* Li2PbUBr8 [P-1]: r²SCAN+U shifted to the HSE06 gap optical absorption edge at 1 μm⁻¹ (direct transitions only) 3.19 eV, calculated onset energy in excess of the band gap E_g 0.45 eV, optical absorption edge at 10 μm⁻¹ (direct transitions only) 5.01 eV, α at 589 nm (direct transitions only) 0.00 per μm, ideal solar cell efficiency for a 0.5 μm thick absorber with direct absorption only 2.3 %
* HgCoBr4 [P-42c]: r²SCAN+U+rVV10 shifted to the HSE06 gap optical absorption edge at 1 μm⁻¹ (direct transitions only) 2.99 eV, calculated onset energy in excess of the band gap E_g 0.15 eV, optical absorption edge at 10 μm⁻¹ (direct transitions only) 3.71 eV, α at 589 nm (direct transitions only) 0.00 per μm, ideal solar cell efficiency for a 0.5 μm thick absorber with direct absorption only 4.7 %
* Yb(CH3ON)2(HCO2)3 [C2]: r²SCAN shifted to the HSE06 gap optical absorption edge at 1 μm⁻¹ (direct transitions only) 4.48 eV, calculated onset energy in excess of the band gap E_g 0.03 eV, optical absorption edge at 10 μm⁻¹ (direct transitions only) 8.91 eV, α at 589 nm (direct transitions only) 0.00 per μm, ideal solar cell efficiency for a 0.5 μm thick absorber with direct absorption only 0.0 %
* CsSrPrBr6 [P-31c]: r²SCAN+rVV10 shifted to the HSE06 gap (remark: 4f levels left out) optical absorption edge at 1 μm⁻¹ (direct transitions only) 5.66 eV, calculated onset energy in excess of the band gap E_g 0.02 eV, optical absorption edge at 10 μm⁻¹ (direct transitions only) 5.71 eV, α at 589 nm (direct transitions only) 0.00 per μm, ideal solar cell efficiency for a 0.5 μm thick absorber with direct absorption only 0.0 %
* Mg2SnVO6 [P1]: r²SCAN+U shifted to the HSE06 gap optical absorption edge at 1 μm⁻¹ (direct transitions only) 2.98 eV, calculated onset energy in excess of the band gap E_g 0.26 eV, optical absorption edge at 10 μm⁻¹ (direct transitions only) 3.10 eV, α at 589 nm (direct transitions only) 0.00 per μm, ideal solar cell efficiency for a 0.5 μm thick absorber with direct absorption only 3.5 %
* Rb2InBr5 [I4mm]: r²SCAN+rVV10 shifted to the HSE06 gap optical absorption edge at 1 μm⁻¹ (direct transitions only) 3.65 eV, calculated onset energy in excess of the band gap E_g 0.15 eV, optical absorption edge at 10 μm⁻¹ (direct transitions only) 4.34 eV, α at 589 nm (direct transitions only) 0.00 per μm, ideal solar cell efficiency for a 0.5 μm thick absorber with direct absorption only 0.6 %
* K3NaTe2O8 [P-3m1]: r²SCAN shifted to the HSE06 gap optical absorption edge at 1 μm⁻¹ (direct transitions only) 4.89 eV, calculated onset energy in excess of the band gap E_g 0.38 eV, optical absorption edge at 10 μm⁻¹ (direct transitions only) 5.26 eV, α at 589 nm (direct transitions only) 0.00 per μm, ideal solar cell efficiency for a 0.5 μm thick absorber with direct absorption only 0.0 %
* Tb5As2O10Cl [C2/m]: r²SCAN shifted to the HSE06 gap (remark: 4f levels left out) optical absorption edge at 1 μm⁻¹ (direct transitions only) 4.53 eV, calculated onset energy in excess of the band gap E_g 0.16 eV, optical absorption edge at 10 μm⁻¹ (direct transitions only) 4.61 eV, α at 589 nm (direct transitions only) 0.00 per μm, ideal solar cell efficiency for a 0.5 μm thick absorber with direct absorption only 0.0 %
* LiTaO3 [C2/m]: r²SCAN shifted to the HSE06 gap optical absorption edge at 1 μm⁻¹ (direct transitions only) 5.40 eV, calculated onset energy in excess of the band gap E_g 0.23 eV, optical absorption edge at 10 μm⁻¹ (direct transitions only) 5.70 eV, α at 589 nm (direct transitions only) 0.00 per μm, ideal solar cell efficiency for a 0.5 μm thick absorber with direct absorption only 0.0 %
* GdCo3O6 [C2/m]: r²SCAN+U shifted to the HSE06 gap optical absorption edge at 1 μm⁻¹ (direct transitions only) 4.21 eV, calculated onset energy in excess of the band gap E_g 0.10 eV, optical absorption edge at 10 μm⁻¹ (direct transitions only) 4.35 eV, α at 589 nm (direct transitions only) 0.00 per μm, ideal solar cell efficiency for a 0.5 μm thick absorber with direct absorption only 0.0 %
* Li3GdI2Br4 [C2]: r²SCAN+rVV10 shifted to the HSE06 gap optical absorption edge at 1 μm⁻¹ (direct transitions only) 4.48 eV, calculated onset energy in excess of the band gap E_g 0.46 eV, optical absorption edge at 10 μm⁻¹ (direct transitions only) 5.70 eV, α at 589 nm (direct transitions only) 0.00 per μm, ideal solar cell efficiency for a 0.5 μm thick absorber with direct absorption only 0.0 %
* ScGaO3 [C2/c]: r²SCAN shifted to the HSE06 gap optical absorption edge at 1 μm⁻¹ (direct transitions only) 5.48 eV, calculated onset energy in excess of the band gap E_g 0.18 eV, optical absorption edge at 10 μm⁻¹ (direct transitions only) 6.12 eV, α at 589 nm (direct transitions only) 0.00 per μm, ideal solar cell efficiency for a 0.5 μm thick absorber with direct absorption only 0.0 %
* LiBiNiF6 [P4_2nm]: r²SCAN+U shifted to the HSE06 gap optical absorption edge at 1 μm⁻¹ (direct transitions only) 5.84 eV, calculated onset energy in excess of the band gap E_g 0.06 eV, optical absorption edge at 10 μm⁻¹ (direct transitions only) 6.01 eV, α at 589 nm (direct transitions only) 0.00 per μm, ideal solar cell efficiency for a 0.5 μm thick absorber with direct absorption only 0.0 %
* K3NpO4(OH)2 [Pccn]: r²SCAN shifted to the HSE06 gap with spin–orbit coupling optical absorption edge at 1 μm⁻¹ (direct transitions only) 3.71 eV, calculated onset energy in excess of the band gap E_g 0.46 eV, optical absorption edge at 10 μm⁻¹ (direct transitions only) 4.70 eV, α at 589 nm (direct transitions only) 0.00 per μm, ideal solar cell efficiency for a 0.5 μm thick absorber with direct absorption only 1.1 %
* CuGaICl3 [P1]: r²SCAN+rVV10 shifted to the HSE06 gap optical absorption edge at 1 μm⁻¹ (direct transitions only) 3.77 eV, calculated onset energy in excess of the band gap E_g 0.13 eV, optical absorption edge at 10 μm⁻¹ (direct transitions only) 4.18 eV, α at 589 nm (direct transitions only) 0.00 per μm, ideal solar cell efficiency for a 0.5 μm thick absorber with direct absorption only 0.4 %
* NaAc2TaO6 [P2_1/c]: r²SCAN shifted to the HSE06 gap optical absorption edge at 1 μm⁻¹ (direct transitions only) 5.98 eV, calculated onset energy in excess of the band gap E_g 0.18 eV, optical absorption edge at 10 μm⁻¹ (direct transitions only) 6.14 eV, α at 589 nm (direct transitions only) 0.00 per μm, ideal solar cell efficiency for a 0.5 μm thick absorber with direct absorption only 0.0 %
* YGaTeO6 [P-31c]: r²SCAN shifted to the HSE06 gap optical absorption edge at 1 μm⁻¹ (direct transitions only) 5.63 eV, calculated onset energy in excess of the band gap E_g 0.31 eV, optical absorption edge at 10 μm⁻¹ (direct transitions only) 6.14 eV, α at 589 nm (direct transitions only) 0.00 per μm, ideal solar cell efficiency for a 0.5 μm thick absorber with direct absorption only 0.0 %
* Sr10(PO4)6S [P-3]: r²SCAN shifted to the HSE06 gap optical absorption edge at 1 μm⁻¹ (direct transitions only) 5.32 eV, calculated onset energy in excess of the band gap E_g 0.61 eV, optical absorption edge at 10 μm⁻¹ (direct transitions only) 5.45 eV, α at 589 nm (direct transitions only) 0.00 per μm, ideal solar cell efficiency for a 0.5 μm thick absorber with direct absorption only 0.0 %
* K2CuFe(CN)6 [C2/m]: r²SCAN shifted to the HSE06 gap optical absorption edge at 1 μm⁻¹ (direct transitions only) 3.25 eV, calculated onset energy in excess of the band gap E_g 0.07 eV, optical absorption edge at 10 μm⁻¹ (direct transitions only) 3.32 eV, α at 589 nm (direct transitions only) 0.00 per μm, ideal solar cell efficiency for a 0.5 μm thick absorber with direct absorption only 2.1 %
* C21H16O [P-1]: r²SCAN+rVV10 shifted to the HSE06 gap optical absorption edge at 1 μm⁻¹ (direct transitions only) 3.55 eV, calculated onset energy in excess of the band gap E_g 0.13 eV, optical absorption edge at 10 μm⁻¹ (direct transitions only) 3.55 eV, α at 589 nm (direct transitions only) 0.00 per μm, ideal solar cell efficiency for a 0.5 μm thick absorber with direct absorption only 1.0 %
* BiCl3 [P-31m]: r²SCAN shifted to the HSE06 gap with spin–orbit coupling optical absorption edge at 1 μm⁻¹ (direct transitions only) 3.11 eV, calculated onset energy in excess of the band gap E_g 0.10 eV, optical absorption edge at 10 μm⁻¹ (direct transitions only) 3.47 eV, α at 589 nm (direct transitions only) 0.00 per μm, ideal solar cell efficiency for a 0.5 μm thick absorber with direct absorption only 3.5 %
* C17H15BrN2O2 [P-1]: r²SCAN+rVV10 shifted to the HSE06 gap optical absorption edge at 1 μm⁻¹ (direct transitions only) 3.76 eV, calculated onset energy in excess of the band gap E_g 0.00 eV, optical absorption edge at 10 μm⁻¹ (direct transitions only) 3.89 eV, α at 589 nm (direct transitions only) 0.00 per μm, ideal solar cell efficiency for a 0.5 μm thick absorber with direct absorption only 0.4 %
* K3Sm2DyS6 [C2/m]: r²SCAN+rVV10 shifted to the HSE06 gap (remark: 4f levels left out) optical absorption edge at 1 μm⁻¹ (direct transitions only) 3.76 eV, calculated onset energy in excess of the band gap E_g 0.59 eV, optical absorption edge at 10 μm⁻¹ (direct transitions only) 3.86 eV, α at 589 nm (direct transitions only) 0.00 per μm, ideal solar cell efficiency for a 0.5 μm thick absorber with direct absorption only 0.3 %
* Li2TlYBr6 [R3]: r²SCAN shifted to the HSE06 gap with spin–orbit coupling optical absorption edge at 1 μm⁻¹ (direct transitions only) 4.43 eV, calculated onset energy in excess of the band gap E_g 0.05 eV, optical absorption edge at 10 μm⁻¹ (direct transitions only) 4.59 eV, α at 589 nm (direct transitions only) 0.00 per μm, ideal solar cell efficiency for a 0.5 μm thick absorber with direct absorption only 0.0 %
* TlCeMgCl6 [P-31c]: r²SCAN+U shifted to the HSE06 gap optical absorption edge at 1 μm⁻¹ (direct transitions only) 6.22 eV, calculated onset energy in excess of the band gap E_g 1.40 eV, optical absorption edge at 10 μm⁻¹ (direct transitions only) 7.87 eV, α at 589 nm (direct transitions only) 0.00 per μm, ideal solar cell efficiency for a 0.5 μm thick absorber with direct absorption only 0.0 %
* K4UO2(PO4)2 [P42/nmc]: r²SCAN shifted to the HSE06 gap optical absorption edge at 1 μm⁻¹ (direct transitions only) 4.36 eV, calculated onset energy in excess of the band gap E_g 0.22 eV, optical absorption edge at 10 μm⁻¹ (direct transitions only) 4.74 eV, α at 589 nm (direct transitions only) 0.00 per μm, ideal solar cell efficiency for a 0.5 μm thick absorber with direct absorption only 0.0 %
* K3TlCl6 [P2_1/c]: r²SCAN+rVV10 shifted to the HSE06 gap optical absorption edge at 1 μm⁻¹ (direct transitions only) 4.06 eV, calculated onset energy in excess of the band gap E_g 0.11 eV, optical absorption edge at 10 μm⁻¹ (direct transitions only) 4.17 eV, α at 589 nm (direct transitions only) 0.00 per μm, ideal solar cell efficiency for a 0.5 μm thick absorber with direct absorption only 0.0 %
* RbAgYF5 [C2/c]: r²SCAN shifted to the HSE06 gap optical absorption edge at 1 μm⁻¹ (direct transitions only) 5.72 eV, calculated onset energy in excess of the band gap E_g 0.87 eV, optical absorption edge at 10 μm⁻¹ (direct transitions only) 8.10 eV, α at 589 nm (direct transitions only) 0.00 per μm, ideal solar cell efficiency for a 0.5 μm thick absorber with direct absorption only 0.0 %
* PrNdCu2O2S2 [P4mm]: r²SCAN shifted to the HSE06 gap (remark: 4f levels left out) optical absorption edge at 1 μm⁻¹ (direct transitions only) 2.94 eV, calculated onset energy in excess of the band gap E_g 0.06 eV, optical absorption edge at 10 μm⁻¹ (direct transitions only) 3.70 eV, α at 589 nm (direct transitions only) 0.00 per μm, ideal solar cell efficiency for a 0.5 μm thick absorber with direct absorption only 5.0 %
* Li2ZnPdF8 [Cmmm]: r²SCAN shifted to the HSE06 gap optical absorption edge at 1 μm⁻¹ (direct transitions only) 3.65 eV, calculated onset energy in excess of the band gap E_g 0.22 eV, optical absorption edge at 10 μm⁻¹ (direct transitions only) 4.63 eV, α at 589 nm (direct transitions only) 0.00 per μm, ideal solar cell efficiency for a 0.5 μm thick absorber with direct absorption only 0.4 %
* CaMg6VO8 [P4/mmm]: r²SCAN+U shifted to the HSE06 gap optical absorption edge at 1 μm⁻¹ (direct transitions only) 4.60 eV, calculated onset energy in excess of the band gap E_g 1.69 eV, optical absorption edge at 10 μm⁻¹ (direct transitions only) 4.68 eV, α at 589 nm (direct transitions only) 0.00 per μm, ideal solar cell efficiency for a 0.5 μm thick absorber with direct absorption only 0.1 %
* GaIrCl6 [C2]: r²SCAN+rVV10 shifted to the HSE06 gap optical absorption edge at 1 μm⁻¹ (direct transitions only) 3.92 eV, calculated onset energy in excess of the band gap E_g 0.17 eV, optical absorption edge at 10 μm⁻¹ (direct transitions only) 4.07 eV, α at 589 nm (direct transitions only) 0.00 per μm, ideal solar cell efficiency for a 0.5 μm thick absorber with direct absorption only 0.1 %